With RPBE//rev-vdW-DF2, we obtain for cyclo[CH2CHCHCHCHCHCHCH]* → cyclo[CCH2CHCHCHCHCHCH]* + H* on Si-terminated PtSi(011) (b < a < c) (remark: not checked against measurements) a reaction energy (each species adsorbed separately) of -0.68 eV.

Calculations on the gas-phase dipolar dissociation e⁻ + Zn(SiCl3)Cl → ZnCl⁻ + SiCl3⁺ + e⁻ with ωB97M-V//ωB97X-D3(BJ) (remark: not checked against measurements) yield a thermochemical threshold energy at 0 K of 8.71 eV.

With r2SCAN, we obtain for a Ga atom (neighbours O at 1.81, 1.86, 1.89 and 1.90 Å; nearest metal Ga at 2.74 Å; 3.11 Å from the defect) at an O vacancy (charge +1; the missing O was bonded to 3 Ga; nearest metals Ga at 1.7 Å, Ga at 1.8 Å, Ga at 2.1 Å, Ga at 3.1 Å and Ga at 3.1 Å) in a-Ga2O3 (remark: not checked against measurements; a learned potential made the glass; this method's Ga and In couplings were 30 to 70% too small in two measured radicals; the isotropic part lacks core polarization; this form is never the stable one in HSE06) an isotropic ⁶⁹Ga hyperfine coupling of 147 MHz, a principal ⁶⁹Ga hyperfine value (smallest in size) of 143 MHz, a principal ⁶⁹Ga hyperfine value (middle in size) of 143 MHz and a principal ⁶⁹Ga hyperfine value (largest in size) of 154 MHz.

With HSE06 on r²SCAN geometries, we obtain for an O atom (bonded to 2 In, 1 Ga and 1 Zn at 1.94 to 2.35 Å) in non-crystalline InGaZnO4 formed by cooling at 3 kelvin per picosecond (quenched structure 5, no defects) (remark: such values missed their lab check; a learned potential made the glass) a quadrupole coupling C_Q of ¹⁷O of 2.44 MHz.

Calculations on an O atom (bonded to 1 In and 3 Zn; 2.85 Å from the defect) at an O vacancy holding one H (charge +1; as H on metal; the missing O was bonded to 2 Ga and 1 Zn; nearest metals Ga at 1.7 Å, Ga at 1.9 Å, Zn at 2.0 Å, In at 3.2 Å and Zn at 3.4 Å) in amorphous In-Ga-Zn-O (In:Ga:Zn = 1:1:2) with r2SCAN (remark: such values missed their lab check; a learned potential made the glass; the sign means little, as η is near 1) yield a quadrupole coupling C_Q of ¹⁷O of -1.84 MHz and a field-gradient asymmetry η of 0.90.

Calculations on TlLa3C [Pm-3m] (DFT-r2SCAN optimised crystal structure) with PBEsol yield a mean Fermi velocity of 3.64 ×10⁵ m/s.

Calculations on an adlayer of dmap on Ni/Si-terminated NiSi(111) (1.54 nm² cell, dmap: 1-dimethylamino-2-propoxide) with r²SCAN+rVV10//rev-vdW-DF2 (remark: not checked against measurements; the surface itself rearranges; a forced packing, past saturation) yield a mean formation energy per adsorbate (5.2 per nm², against CH4(g), H2O(g), NH3(g) and H2(g)) of 5.05 eV.

Calculations on non-polar orthorhombic (Pbcn) HfO2 with Si on 6.25% of the cation sites (stress-free, one quasi-random Hf30Si2O64 cell) with HSE06 on r²SCAN+rVV10 geometries (remark: not checked against measurements) yield an energy relative to the polar Pca21 phase of -24.6 meV per formula unit.

With r²SCAN+rVV10, we obtain for the reaction N-[C2H6ClSi]* + HfCl4 → N-HfCl3* + [C2H6ClSi]Cl at a full inhibitor layer of dichlorodimethylsilane (bound by SiMe2Cl2 + H* → SiC2H6Cl* + HCl; 2.6 per nm²), less one molecule per cell, on amorphous Si3N4 with surface densities of 4.3 NH2 and 4.3 NH per nm² (1.16 nm² surface unit cell) (remark: an unconfirmed saddle; one patch of a glass that a learned potential made; the slab has a lower form) a reacting Si-Cl distance at the transition state of 2.94 Å, a reacting Hf-N distance at the transition state of 2.21 Å, a reacting Si-N distance at the transition state of 2.26 Å and a reacting Hf-Cl distance at the transition state of 2.45 Å.

With optB88-vdW//rev-vdW-DF2, we obtain for the Si-terminated HfSi(210) slab with SiH2 adsorbed (bulk axes b < c < a) (remark: the same calculation in rev-vdW-DF2 missed its lab check) a formation energy (against SiH4(g) and H2(g)) of -0.65 eV.

With HSE06, we obtain for a Zr atom (bonded to 6 O at 1.98 to 2.38 Å; 3.7 Å into the amorphous ZrO2 from the SiO2/ZrO2 interface nearest the channel's lower face) in a stack of ZrO2 on Si(001) with an interfacial SiO2 layer (remark: one small model of the interface) an intrinsic-atomic-orbital (IAO) charge of Zr (ground state) of 1.61 e.

Calculations on the reaction Hf(NMe2)4 → C8H23HfN4* + H* (by C-H scission; Hf(NMe2)4 = tetrakis(dimethylamido)hafnium) at a full inhibitor layer of hexanethiol (bound by HexSH → C6H13S* + ½ H2; 5.7 per nm²) on bare Ru(0001) surface (1.57 nm² slab cell, gas phase at 10 Pa) with transition-state theory on rev-vdW-DF2//r²SCAN+rVV10 (remark: not checked against measurements; from a constrained structure, not a true saddle; the final products' energy is unknown; with estimated vibrations) yield a log10 of the net rate per site in s⁻¹, ignoring competing reactions (150 °C) of -93.8, a log10 of the net rate per site in s⁻¹, ignoring competing reactions (250 °C) of -77.1 and a log10 of the net rate per site in s⁻¹, ignoring competing reactions (350 °C) of -65.8.